DFT results

r2SCAN+rVV10 predicts that the reaction PH3(g) → PH2* + H* (dissociative adsorption) at the two atoms of one dimer (bare As and bare As) on bare GaAs(001)-c(4×4) (β structure) (at the center dimer of a dimer block, 1.28 nm² supercell) (remark: other bonds change too) has an interatomic distance of the newly created P-As bond in the reaction product of 2.42 Å and an interatomic distance of the newly created H-As bond in the reaction product of 1.51 Å.